DFT results

1. a-InGaZnO (In:Ga:Zn = 1:1:4), O atom (neighbours Zn at 1.98 Å (which has 4 O), Zn at 2.00 Å (4 O), Zn at 2.01 Å (3 O), Zn at 2.09 Å (4 O); 2.47 Å from the defect) at an O vacancy (charge +1; the missing O was bonded to 3 Zn; nearest metals Zn at 1.9 Å, Zn at 1.9 Å, Zn at 2.5 Å, Zn at 3.0 Å and Zn at 3.0 Å): r²SCAN (remark: a learned potential made the glass; it may ionize in a larger cell; this form is never the stable one in HSE06) integrated s spin density within the atom's PAW sphere 0.008 electrons, p-orbital spin population in the atom's PAW sphere 0.025 electrons
2. amorphous InGaZnO₄ quenched at 3 K/ps, In atom (neighbours O at 2.07, 2.19, 2.22, 2.29 and 2.38 Å; nearest metal Ga at 2.84 Å; 1.95 Å from the defect) with the most spin in its sphere at an O vacancy (charge +1; the missing O was bonded to 1 In, 1 Ga and 1 Zn; nearest metals Ga at 1.6 Å, Zn at 1.8 Å, In at 2.0 Å, Zn at 3.4 Å and In at 3.4 Å): r²SCAN (remark: a learned potential made the glass; this form is never the stable one in HSE06) integrated s spin density within the atom's PAW sphere 0.077 electrons, p-orbital spin population in the atom's PAW sphere 0.049 electrons, atomic d spin population ρ_d within the PAW radius 0.009 electrons
3. amorphous In-Ga-Zn oxide (In:Ga:Zn = 2:1:1), Ga atom (neighbours O at 1.81, 1.81 and 1.85 Å; nearest metal Zn at 2.62 Å; 2.45 Å from the defect) with the most spin in its sphere at an O vacancy holding one H (charge 0; as H on metal; the missing O was bonded to 3 In and 1 Ga; nearest metals In at 1.8 Å, In at 2.4 Å, Ga at 2.5 Å, In at 3.5 Å and In at 3.6 Å): HSE06 on r2SCAN geometries (remark: a learned potential made the glass; this form is never the stable one in HSE06) integrated s spin density within the atom's PAW sphere 0.058 electrons, p-orbital spin population in the atom's PAW sphere 0.097 electrons, atomic d spin population ρ_d within the PAW radius 0.019 electrons
4. amorphous Ga2O3, Ga atom (neighbours O at 1.87, 1.91, 1.96, 1.97 and 1.99 Å; nearest metal Ga at 2.87 Å; 6.83 Å from the defect) at an O vacancy holding two H (charge +1; as one H on metal and a hydroxyl; the missing O was bonded to 3 Ga; nearest metals Ga at 2.0 Å, Ga at 2.2 Å, Ga at 2.6 Å, Ga at 2.7 Å and Ga at 2.9 Å): HSE06 on r2SCAN geometries (remark: a learned potential made the glass; this form is never the stable one in HSE06) integrated s spin density within the atom's PAW sphere 0.004 electrons, p-orbital spin population in the atom's PAW sphere 0.002 electrons, atomic d spin population ρ_d within the PAW radius 0.001 electrons
5. a-InGaZnO (In:Ga:Zn = 4:2:3), In atom (neighbours O at 2.05, 2.12, 2.12, 2.15, 2.19 and 2.61 Å; nearest metal Zn at 3.12 Å; 4.78 Å from the defect) at an O vacancy (charge +1; the missing O was bonded to 2 In and 1 Zn; nearest metals In at 2.0 Å, Zn at 2.1 Å, In at 2.2 Å, Ga at 3.5 Å and In at 3.5 Å): LAK on r2SCAN geometries (remark: a learned potential made the glass; it may ionize in a larger cell; this form is never the stable one in HSE06) integrated s spin density within the atom's PAW sphere 0.003 electrons, p-orbital spin population in the atom's PAW sphere 0.001 electrons, atomic d spin population ρ_d within the PAW radius 0.000 electrons
6. a-InGaZnO (In:Ga:Zn = 1:1:2), O atom (neighbours Ga at 1.87 Å (which has 3 O), Zn at 2.01 Å (4 O), Zn at 2.01 Å (4 O), In at 2.14 Å (6 O); 2.82 Å from the defect) at an O vacancy (charge +1; the missing O was bonded to 2 Ga and 1 Zn; nearest metals Ga at 1.5 Å, Ga at 1.8 Å, Zn at 2.0 Å, In at 3.2 Å and Zn at 3.2 Å): HSE06 on r2SCAN geometries (remark: a learned potential made the glass; the structure isn't a minimum in HSE06; this form is never the stable one in HSE06) integrated s spin density within the atom's PAW sphere 0.004 electrons, p-orbital spin population in the atom's PAW sphere 0.062 electrons
7. a-InGaZnO (In:Ga:Zn = 3:1:1), In atom (neighbours O at 2.02, 2.05, 2.09 and 2.14 Å; nearest metal In at 3.14 Å; 2.15 Å from the defect) at an O vacancy (charge +1; the missing O was bonded to 4 In; nearest metals In at 2.2 Å, In at 2.2 Å, In at 2.3 Å, In at 2.3 Å and Ga at 3.8 Å): r²SCAN (remark: a learned potential made the glass; it may ionize in a larger cell; this form is never the stable one in HSE06) integrated s spin density within the atom's PAW sphere 0.003 electrons, p-orbital spin population in the atom's PAW sphere 0.001 electrons, atomic d spin population ρ_d within the PAW radius 0.003 electrons
8. amorphous oxide of In and Ga in the atomic ratio 1:2, In atom (neighbours O at 2.09, 2.09, 2.13, 2.16 and 2.21 Å; nearest metal Ga at 3.11 Å; 3.81 Å from the defect) at an O vacancy (charge +1; the missing O was bonded to 4 In; nearest metals In at 2.2 Å, In at 2.3 Å, In at 2.3 Å, Ga at 3.3 Å and Ga at 3.6 Å): HSE06 on r2SCAN geometries (remark: a learned potential made the glass; it may ionize in a larger cell; this form is never the stable one in HSE06) integrated s spin density within the atom's PAW sphere 0.004 electrons, p-orbital spin population in the atom's PAW sphere 0.000 electrons, atomic d spin population ρ_d within the PAW radius 0.001 electrons
9. amorphous oxide of Ga and Zn in the atomic ratio 1:5, Zn atom (neighbours O at 1.93, 1.97 and 2.01 Å; nearest metal Zn at 2.93 Å; 1.97 Å from the defect) at an O vacancy (charge +1; the missing O was bonded to 2 Ga and 1 Zn; nearest metals Ga at 1.6 Å, Zn at 2.0 Å, Ga at 2.9 Å, Zn at 3.0 Å and Ga at 3.4 Å): HSE06 on r2SCAN geometries (remark: a learned potential made the glass; this form is never the stable one in HSE06) integrated s spin density within the atom's PAW sphere 0.013 electrons, p-orbital spin population in the atom's PAW sphere 0.023 electrons, atomic d spin population ρ_d within the PAW radius 0.012 electrons
10. a-InGaZnO (In:Ga:Zn = 3:1:2), O atom (neighbours Zn at 1.95 Å (which has 4 O), Zn at 2.06 Å (4 O), In at 2.19 Å (5 O), In at 2.23 Å (6 O); 2.4 Å from the defect) at interstitial H (charge 0; as H on metal; nearest metals Zn at 1.8 Å, In at 2.3 Å, In at 2.8 Å, Zn at 3.0 Å and Ga at 3.1 Å): HSE06 on r2SCAN geometries (remark: a learned potential made the glass; the structure isn't a minimum in HSE06; this form is never the stable one in HSE06) integrated s spin density within the atom's PAW sphere 0.006 electrons, p-orbital spin population in the atom's PAW sphere 0.068 electrons
11. amorphous In-Ga-Zn oxide (In:Ga:Zn = 10:1:1), In atom (neighbours O at 2.04, 2.07, 2.11 and 2.14 Å; nearest metal Ga at 3.26 Å; 2.46 Å from the defect) at an O vacancy (charge +1; the missing O was bonded to 3 In and 1 Ga; nearest metals Ga at 1.9 Å, In at 2.3 Å, In at 2.5 Å, In at 2.8 Å and In at 3.5 Å): r²SCAN (remark: a learned potential made the glass; this form is never the stable one in HSE06) integrated s spin density within the atom's PAW sphere 0.005 electrons, p-orbital spin population in the atom's PAW sphere 0.005 electrons, atomic d spin population ρ_d within the PAW radius 0.005 electrons
12. a-InGaZnO (In:Ga:Zn = 5:1:6), In atom (neighbours O at 2.07, 2.07, 2.09 and 2.13 Å; H at 2.28 Å; nearest metal Zn at 3.22 Å; 2.28 Å from the defect) at interstitial H (charge 0; as H on metal; nearest metals Zn at 1.7 Å, In at 2.3 Å, In at 2.5 Å, In at 3.1 Å and Zn at 3.2 Å): r²SCAN (remark: a learned potential made the glass; the structure isn't a minimum in HSE06; this form is never the stable one in HSE06) integrated s spin density within the atom's PAW sphere -0.006 electrons, p-orbital spin population in the atom's PAW sphere -0.002 electrons, atomic d spin population ρ_d within the PAW radius 0.008 electrons
13. amorphous Ga-Zn oxide (Ga:Zn = 1:2), Ga atom (neighbours O at 1.84, 1.85, 1.88 and 1.95 Å; nearest metal Zn at 2.81 Å; 2.1 Å from the defect) at an O vacancy holding one H (charge 0; as H on metal; the missing O was bonded to 3 Ga; nearest metals Ga at 1.7 Å, Ga at 1.9 Å, Ga at 2.1 Å, Zn at 2.6 Å and Zn at 3.4 Å): r²SCAN (remark: a learned potential made the glass; it may ionize in a larger cell; this form is never the stable one in HSE06) integrated s spin density within the atom's PAW sphere 0.010 electrons, p-orbital spin population in the atom's PAW sphere 0.015 electrons, atomic d spin population ρ_d within the PAW radius 0.009 electrons
14. amorphous oxide of In and Ga in the atomic ratio 2:1, In atom (neighbours O at 2.12, 2.12, 2.16, 2.24, 2.27 and 2.38 Å; nearest metal In at 3.18 Å; 6.56 Å from the defect) at an O vacancy holding one H (charge 0; as H on metal; the missing O was bonded to 2 In and 1 Ga; nearest metals Ga at 1.9 Å, In at 2.2 Å, In at 2.3 Å, In at 3.4 Å and In at 3.5 Å): r²SCAN (remark: a learned potential made the glass; this form is never the stable one in HSE06) integrated s spin density within the atom's PAW sphere 0.002 electrons, p-orbital spin population in the atom's PAW sphere 0.001 electrons, atomic d spin population ρ_d within the PAW radius 0.001 electrons
15. a-InGaZnO (In:Ga:Zn = 1:4:1), Ga atom (neighbours O at 1.80, 1.83, 1.98 and 2.23 Å; nearest metal Zn at 2.62 Å; 1.98 Å from the defect) at an O vacancy (charge +1; the missing O was bonded to 1 Ga and 2 Zn; nearest metals Zn at 1.6 Å, Ga at 2.0 Å, Zn at 2.2 Å, Ga at 3.2 Å and In at 3.6 Å): LAK on r2SCAN geometries (remark: a learned potential made the glass; this form is never the stable one in HSE06) integrated s spin density within the atom's PAW sphere 0.044 electrons, p-orbital spin population in the atom's PAW sphere 0.073 electrons, atomic d spin population ρ_d within the PAW radius 0.014 electrons
16. amorphous In-Zn oxide (In:Zn = 1:2), In atom (neighbours O at 2.09, 2.16, 2.17 and 2.17 Å; nearest metal Zn at 2.99 Å; 1.67 Å from the defect) with the most spin in its sphere at an O vacancy (charge +1; the missing O was bonded to 2 In and 2 Zn; nearest metals In at 1.7 Å, Zn at 2.2 Å, Zn at 2.5 Å, In at 2.6 Å and Zn at 2.9 Å): LAK on r2SCAN geometries (remark: a learned potential made the glass; it may ionize in a larger cell; this form is never the stable one in HSE06) integrated s spin density within the atom's PAW sphere 0.094 electrons, p-orbital spin population in the atom's PAW sphere 0.091 electrons, atomic d spin population ρ_d within the PAW radius 0.005 electrons
17. amorphous In-Ga-Zn oxide (In:Ga:Zn = 2:1:2), In atom (neighbours O at 2.01, 2.07, 2.08 and 2.09 Å; nearest metal Zn at 3.07 Å; 2.09 Å from the defect) at an O vacancy (charge +1; the missing O was bonded to 2 In and 1 Zn; nearest metals In at 2.0 Å, In at 2.1 Å, Zn at 2.3 Å, Zn at 2.9 Å and Ga at 3.6 Å): LAK on r2SCAN geometries (remark: a learned potential made the glass; it may ionize in a larger cell; this form is never the stable one in HSE06) integrated s spin density within the atom's PAW sphere 0.022 electrons, p-orbital spin population in the atom's PAW sphere 0.019 electrons, atomic d spin population ρ_d within the PAW radius 0.008 electrons
18. amorphous oxide of In and Zn in the atomic ratio 1:3, O atom (neighbours Zn at 1.95 Å (which has 4 O), Zn at 1.98 Å (4 O), Zn at 2.02 Å (4 O), In at 2.27 Å (4 O); 2.96 Å from the defect) at an O vacancy (charge +1; the missing O was bonded to 2 In and 1 Zn; nearest metals Zn at 1.8 Å, In at 2.2 Å, In at 2.3 Å, Zn at 3.2 Å and Zn at 3.3 Å): r²SCAN (remark: a learned potential made the glass; it may ionize in a larger cell; this form is never the stable one in HSE06) integrated s spin density within the atom's PAW sphere 0.007 electrons, p-orbital spin population in the atom's PAW sphere 0.059 electrons
19. amorphous Ga-Zn oxide (Ga:Zn = 2:1), Ga atom (neighbours O at 1.80, 1.81, 1.83 and 1.89 Å; nearest metal Zn at 3.00 Å; 4.66 Å from the defect) at an O vacancy holding one H (charge 0; as H on metal; the missing O was bonded to 3 Ga; nearest metals Ga at 1.6 Å, Ga at 2.1 Å, Ga at 2.1 Å, Zn at 3.4 Å and Ga at 3.5 Å): HSE06 on r2SCAN geometries (remark: a learned potential made the glass; this form is never the stable one in HSE06) integrated s spin density within the atom's PAW sphere 0.003 electrons, p-orbital spin population in the atom's PAW sphere 0.005 electrons, atomic d spin population ρ_d within the PAW radius 0.001 electrons
20. amorphous In-Ga oxide (In:Ga = 1:5), Ga atom (neighbours O at 1.77, 1.84 and 1.93 Å; nearest metal Ga at 2.82 Å; 1.97 Å from the defect) with the most spin in its sphere at an O vacancy (charge +1; the missing O was bonded to 1 In and 2 Ga; nearest metals Ga at 1.5 Å, Ga at 2.0 Å, In at 2.5 Å, Ga at 3.3 Å and Ga at 3.6 Å): LAK on r2SCAN geometries (remark: a learned potential made the glass; this form is never the stable one in HSE06) integrated s spin density within the atom's PAW sphere 0.065 electrons, p-orbital spin population in the atom's PAW sphere 0.091 electrons, atomic d spin population ρ_d within the PAW radius 0.011 electrons
21. amorphous oxide of Ga and Zn in the atomic ratio 1:1, Ga atom (neighbours O at 1.83, 1.84, 1.85 and 1.87 Å; nearest metal Ga at 3.06 Å; 4.98 Å from the defect) at an O vacancy holding one H (charge 0; as H on metal; the missing O was bonded to 2 Ga and 1 Zn; nearest metals Zn at 1.8 Å, Ga at 1.9 Å, Ga at 2.1 Å, Zn at 3.4 Å and Ga at 3.5 Å): HSE06 on r2SCAN geometries (remark: a learned potential made the glass; this form is never the stable one in HSE06) integrated s spin density within the atom's PAW sphere 0.003 electrons, p-orbital spin population in the atom's PAW sphere 0.003 electrons, atomic d spin population ρ_d within the PAW radius 0.001 electrons
22. a-InGaZnO (In:Ga:Zn = 1:3:6), In atom (neighbours O at 2.06, 2.09, 2.15, 2.15 and 2.20 Å; nearest metal Zn at 2.97 Å; 5.11 Å from the defect) at an O vacancy holding one H (charge 0; as H on metal; the missing O was bonded to 1 In, 2 Ga and 1 Zn; nearest metals Ga at 1.7 Å, Ga at 1.9 Å, Zn at 1.9 Å, In at 2.6 Å and Ga at 3.2 Å): r²SCAN (remark: a learned potential made the glass; this form is never the stable one in HSE06) integrated s spin density within the atom's PAW sphere 0.003 electrons, p-orbital spin population in the atom's PAW sphere 0.002 electrons, atomic d spin population ρ_d within the PAW radius 0.001 electrons
23. a-InGaZnO (In:Ga:Zn = 1:3:2), Zn atom (neighbours O at 1.96, 1.96, 1.98 and 2.10 Å; H at 1.79 Å; nearest metal Zn at 2.96 Å; 1.79 Å from the defect) at interstitial H (charge 0; as H on metal; nearest metals Zn at 1.8 Å, Ga at 1.9 Å, Ga at 2.8 Å, Ga at 2.8 Å and Zn at 3.1 Å): LAK on r2SCAN geometries (remark: a learned potential made the glass; this form is never the stable one in HSE06) integrated s spin density within the atom's PAW sphere -0.012 electrons, p-orbital spin population in the atom's PAW sphere -0.005 electrons, atomic d spin population ρ_d within the PAW radius 0.072 electrons
24. amorphous oxide of In and Zn in the atomic ratio 1:5, In atom (neighbours O at 2.07, 2.08, 2.12, 2.20 and 2.21 Å; nearest metal Zn at 2.89 Å; 4.27 Å from the defect) at interstitial H (charge 0; as H on metal; nearest metals Zn at 1.7 Å, Zn at 1.7 Å, In at 2.8 Å, Zn at 3.0 Å and In at 3.0 Å): LAK on r2SCAN geometries (remark: a learned potential made the glass; the structure isn't a minimum in HSE06; this form is never the stable one in HSE06) integrated s spin density within the atom's PAW sphere -0.001 electrons, p-orbital spin population in the atom's PAW sphere 0.000 electrons, atomic d spin population ρ_d within the PAW radius 0.001 electrons